the PdCu5 (100) surface (space group Cmmm) (7.3 Å film) was studied in HSE06 (remark: doubtful: it includes the strain energy of another functional's geometry), where its surface energy per unit area equals 1.42 J/m^2.